Computed values

Compound, System, Theory, Remark, Result
reaction Mo((CH3)3CN)2(N(CH3)2)2(NH)* → Mo((CH3)3CN)2(N(CH3)2)2* + NH* on Mo/N-terminated β-Mo2N(001), -, r2SCAN+rVV10//rev-vdW-DF2, the same calculation in rev-vdW-DF2 missed its lab check, "forward barrier Ea,fwd, referenced to the adsorbed reactant 0.73 eV"
C–O bond scission in cyclo[CH(O)CHCHCHCH]* to give C5H5* and O* on Rh(111), -, rev-vdW-DF2, this method missed its lab check, "forward barrier Ea,fwd, referenced to the adsorbed reactant 0.56 eV"
the reaction cyclo[C(CH2CH3)CH2CH2CH2CHCH]* → cyclo[C(CH2CH3)CH2CH2CHCHCH]* + H* on Ru(10-11), -, rev-vdW-DF2, this method missed its lab check, "forward barrier Ea,fwd, referenced to the adsorbed reactant 0.09 eV"
the reaction CH2C(CH2)N* → CH2CN* + CH2* on Ni/Si-terminated NiSi(111), -, optB88-vdW//rev-vdW-DF2, the same calculation in rev-vdW-DF2 missed its lab check; the surface itself rearranges, "forward barrier Ea,fwd, referenced to the adsorbed reactant 2.02 eV"
"Al(CH₃)₂Cl_ads → Al(CH₃)Cl_ads + CH₃_ads on CuAl₂(001) (θ phase, Al termination, 21.9 preadsorbed Cu/nm²)", in-plane cell area 1.46 nm², RPBE//rev-vdW-DF2, "the surface itself rearranges; the layer rearranges into a lower form than its reference; an adsorbed state may be short-lived; it may split as it lands; the layer has a lower arrangement that the search missed; the barrier may be too high, as the path starts above the reactants' lowest state; counts from the reactant's rearranged layer; the top may be too high, as its layer is in a higher form than the reactant's; the layer is metastable", "forward barrier Ea,fwd, referenced to the adsorbed reactant 0.98 eV"
decomposition of adsorbed CH₂NH₂ to adsorbed CH₂ and adsorbed NH₂ on the Mo(110) surface, -, rev-vdW-DF2, this method missed its lab check, "forward barrier Ea,fwd, referenced to the adsorbed reactant 0.81 eV"
the reaction Al(CH3)2Cl2* → Al(CH3)Cl2* + CH3* on Al-terminated Al3Ta(110), -, r2SCAN+rVV10//rev-vdW-DF2, "the same calculation in rev-vdW-DF2 missed its lab check; a lower path, on which other bonds change too, may exist", "forward barrier Ea,fwd, referenced to the adsorbed reactant 1.15 eV"
dissociation of adsorbed HCN into CH* and N* on Si-terminated NbSi₂(101̄2), -, r2SCAN+rVV10//rev-vdW-DF2, "the same calculation in rev-vdW-DF2 missed its lab check; the barrier may be far too high, as the path may not begin at the reactant's lowest pose", "forward barrier Ea,fwd, referenced to the adsorbed reactant 1.04 eV; apparent activation energy relative to the gas-phase reactant -1.26 eV"
SiF₂* dissociation to SiF* + F* at the (111) surface of iridium, -, optB88-vdW//rev-vdW-DF2, the same calculation in rev-vdW-DF2 missed its lab check, "forward barrier Ea,fwd, referenced to the adsorbed reactant 1.33 eV; apparent activation energy relative to the gas-phase reactant -1.79 eV"
reaction Al(N(CH3)2)(CH3)* → Al(CH3)* + N(CH3)2* on W(110), -, r2SCAN+rVV10//rev-vdW-DF2, the same calculation in rev-vdW-DF2 missed its lab check, "forward barrier Ea,fwd, referenced to the adsorbed reactant 0.31 eV"
CHC* dissociation into CH* and C* on the Si-terminated Mo₅Si₃(110) surface, -, r2SCAN+rVV10//rev-vdW-DF2, "the same calculation in rev-vdW-DF2 missed its lab check; the barrier may be far too high, as the path may not begin at the reactant's lowest pose", "forward barrier Ea,fwd, referenced to the adsorbed reactant 1.78 eV"
fragmentation of surface-bound CCC into surface-bound C2 and a carbon adatom on the silicon-terminated (011) face of MnP-type RhSi (axes chosen so that b < a < c), -, rev-vdW-DF2, this method missed its lab check, "forward barrier Ea,fwd, referenced to the adsorbed reactant 2.28 eV"